Computed values

| Formula | Symmetry | Case | Method | Remark | Result |
|---|---|---|---|---|---|
| gaseous WSCl2⁻ | - | doublet, anion of: dichlorosulfidotungsten | ωB97M-V//ωB97X-D3(BJ) | a ground state's spin is unsure | relative electronic energy of the quartet state (doublet = 0) 0.01 eV |
| the reactant complex of the gas-phase abstraction AlH(CH3)2 + OH → Al(CH3)2 + H2O | - | doublet | PBE0-D3(BJ)//ωB97X-D3(BJ) | not checked against measurements | enthalpy relative to the separated reactants at 298 K -218.6 kJ/mol |
| electron-attachment-induced fragmentation of vapor-phase MoOS2 into MoOS⁻ and neutral S | - | - | B2GP-PLYP-D3(BJ)//ωB97X-D3(BJ) | not checked against measurements | thermodynamic threshold energy at 0 K 2.41 eV |
| V_O in amorphous In-Ga-Zn-O (In:Ga:Zn = 1:3:6 at. ratio) | - | mean for O sites in Ga2Zn1 coordination | r2SCAN | a learned potential made the glass; not checked against measurements | relative site energy versus the average O site (q = +2) 0.34 eV |
| bare AlN(10-10) | - | surface N atom (bonded to 3 Al, and to In of the adsorbate; level with the adsorbate-free surface's top heavy atom; one of 2 alike) beside reacted InMe3 (split into CH3In (on N) and 2 × CH3 (on Al)), coverage 1.08 per nm² | r2SCAN ΔSCF on r2SCAN+rVV10 geometries | its lab check passed, but had no case like this; other products may be lower | binding energy Eb of the nitrogen 1s level with respect to the vacuum level of the surface without adsorbates (calibrated to one measured line) 400.89 eV; N 1s core-level shift with respect to the substrate line -0.22 eV; initial-state N 1s chemical shift referenced to the substrate signal -0.02 eV; relaxation contribution to the N 1s chemical shift with respect to the substrate peak -0.20 eV |
| single Cu adatom on free-standing pristine graphene under 6% biaxial tensile strain | - | - | rev-vdW-DF2 on r2SCAN+rVV10 geometries | not checked against measurements | through-plane migration barrier across the sheet from the landing site 4.74 eV |
| the reaction Cu(hfac)(cod)* → Cu(CF3C(O)CC(CF3)O)(cod)* + H* on Cu(111) | - | cod: 1,5-cyclooctadiene, hfac: hexafluoroacetylacetonate | RPBE//rev-vdW-DF2 | only an estimate, as no saddle converged | transition-state level on the energy profile, with the gas-phase reactant as zero 2.85 eV |
| TiSi2 | Fddd | C54 structure, axes b < a < c, in uniaxial strain normal to (001), lateral lattice held | r2SCAN | - | small-strain longitudinal modulus 440 GPa |
| SiH2SiH2/MoSi2(110) (tetragonal phase, Mo/Si-terminated) | - | - | rev-vdW-DF2 | this method missed its lab check | formation energy ΔEf with respect to gaseous SiH4 and H2 -1.89 eV |
| gas-phase reaction Al(CH3CH(CH3)O)(CH3)2 + Si(OOH)(OSiH3)3 → Al(OOSi(OSiH3)3)(CH3CH(CH3)O)(CH3) + CH4 | - | second reactant: a molecular model of a hydroperoxide; surface modeled: silica | ωB97X-D3(BJ) | - | bond length r(Al–C) (reactant 1, reacting bond) 1.95 Å; first-reactant Mayer bond order for the Al–C bond that undergoes reaction 1.08; Hirshfeld stockholder charge of the first reactant's aluminum atom 0.61 e; internuclear distance of the reacting H–O bond in the second reactant 0.97 Å; MBO(H–O) for the reacting bond in the second reactant 0.96 |
| CNH2_ad → CNH_ad + H_ad on the (010) facet of ScSi terminated by both Sc and Si (axis lengths c < a < b) | - | - | harmonic transition-state theory on RPBE//rev-vdW-DF2 | the program warned about an electronic state | lg(k_fwd/s⁻¹) at 200 °C 6.3; lg(k_fwd/s⁻¹) at 300 °C 7.6; lg(k_fwd/s⁻¹) at 400 °C 8.5 |
| dissociation of adsorbed NH2NH into adsorbed NH2N and H on Ru(10-11) | - | - | RPBE//rev-vdW-DF2 | not checked against measurements | reaction energy with each species adsorbed separately -0.08 eV |
| Hf0.75Zr0.25O2:Al (Pca2₁, 12.5% cation-site substitution, 3.12% of O sites vacant for charge balance) | - | zero external stress, one Hf21Zr7Al4O62 SQS supercell, one domain, index 1 for the long axis and 3 for the polar axis, pointing along P relative to fluorite | PBEsol | not checked against measurements; uncertain, as one strain is very soft | d33 piezoelectric coefficient -5.4 pm/V; d31 piezoelectric coefficient -6.5 pm/V; d32 piezoelectric coefficient -0.9 pm/V; d15 piezoelectric coefficient -4.3 pm/V; d24 piezoelectric coefficient 7.2 pm/V |
| bare TiN(100) | - | surface Ti atom (bonded to 5 N, and to N of the adsorbate; 0.1 Å below the adsorbate-free surface's top heavy atom) beside intact adsorbed NF3, coverage 0.86 per nm² | RPBE ΔSCF on r2SCAN+rVV10 geometries | its lab check passed, but had no case like this; its calibration, in a metal, may not carry over; at best metastable, as a reacted form is lower | Ti 2p3/2 core-level binding energy (CLBE, Fermi-level reference, aligned to one measured peak) 454.73 eV |
| gas-phase dissociative ionization e⁻ + TiF(NMe2) → Ti(NMe2) + F⁺ + 2 e⁻ | - | - | r2SCAN-D4//ωB97X-D3(BJ) | not checked against measurements; a ground state's spin is unsure | thermodynamic threshold energy at 0 K 24.10 eV |
| a-Si3N4 surface at coverages of 4.3 nm⁻² for NH2 and 4.3 nm⁻² for NH | - | F atom (bonded to Si of the surface; the higher in binding energy of 2 such) of reacted F2 (split into 2 × F (on Si)), areal coverage of 0.86 per square nanometer | HSE06 ΔSCF on r2SCAN+rVV10 geometries | not checked against measurements; one small patch, and a learned potential made the glass; the surface is metastable, as it has a lower form; other products may be lower | BE(F 1s) − BE(F 1s, F bonded to F in F2 gas) -6.79 eV |
| Si | - | (Sn_Si + N_Si) complex, 0 charge state, S = 1/2, near-C3v symmetry | DD-PBE0 on HSE06 geometries | - | net spin magnetization summed over all N sites 0.12 electrons; net spin magnetization summed over all Si sites 0.57 electrons; net spin magnetization summed over all Sn sites 0.31 electrons |
| Ag | Fm-3m | vacancy-mediated jump of one Ga solute atom into an adjacent vacant Ag site, 2.9 Å hop along (0, 0.5, 0.5) in fractional coordinates | LAK + a wind-force scattering model | the same calculation in r2SCAN missed its lab check | wind effective charge–resistivity product K for current along the hop direction (negative if the atom is pushed with the electrons) -441 uOhm cm |
| the gas-phase dissociative electron attachment e⁻ + C2H5Br → C2H5 + Br⁻ | - | parent molecule: bromoethane | PBE0-D3(BJ)//ωB97X-D3(BJ) | not checked against measurements | thermodynamic threshold energy at 0 K -0.33 eV |
| the third intermediate in the aqueous cleavage of the Si-N bond of Si(NH2)2F-NH2 (a cluster model of silicon nitride) by water (helped by H3PO4) | - | 3 further explicit waters, etchant at 1 mol/L, associative path; at this point: adduct | ωB97M-V/SMD//B3LYP-D4 | - | Wiberg bond order (WBO) of the silicon–nitrogen bond to the leaving group 0.45; IAO partial charge of the central Si 1.85 e; IAO-derived partial atomic charge on the N being displaced -0.76 e; Wiberg bond order of the new Si–O bond 0.76 |
| pristine β-Ga2O3(010) | - | surface O atom (bonded to 3 Ga; 1.7 Å below the surface's top heavy atom; one of 8 alike) | PBEsol ΔSCF on r2SCAN+rVV10 geometries | its lab check passed, but had no case like this; the surface is metastable, as it has a lower form | O 1s BE (vs. E_vac, one-point calibration to experiment) 536.27 eV; O 1s core-level shift with respect to the substrate line -0.15 eV |
| hydroxylated α-cristobalite SiO2(101) with 4.9 single silanols per nm² | - | reaction O-SiMe3* + NH2 → O-SiMe2(CH2)* + NH3 (hydrogen abstraction by a radical; following O-H* + SiMe3(NMe2) → O-SiMe3* + HNMe2; the grafted Si is bonded to one O of the surface), surface supercell of 1.63 nm² | ωB97M-V//r2SCAN+rVV10 with a CCSD(T) cluster correction | not checked against measurements; depends on whether the radical takes a hydrogen bond | activation barrier from the adsorbed state 0.84 eV; saddle-point energy relative to the separated reactants 0.42 eV; reverse activation energy from the adsorbed products 0.88 eV |
| Si-terminated tetragonal WSi2(112) with W substituted for one first-layer Si atom | - | - | r2SCAN+rVV10 on rescaled rev-vdW-DF2 geometries | the same calculation in rev-vdW-DF2 missed its lab check on pure metals | ΔE_sub (W from W(s), Si to Si(s)) 2.68 eV; ΔE_seg (this site minus the equivalent site at 4.4 Å depth) 0.15 eV |
| reduction [PtCl3(OH)2(H2O)]⁻ + 2 H⁺ + 2 e⁻ → [PtCl3(H2O)]⁻ + 2 H2O in aqueous solution | - | - | r2SCAN-D4/SMD//B3LYP-D4 with no outer waters | the same calculation in ωB97M-V/SMD missed its lab check; the method's mean absolute error on like measurements is 0.26 V; a species may have a lower form | standard redox potential (vs. SHE) 0.93 V |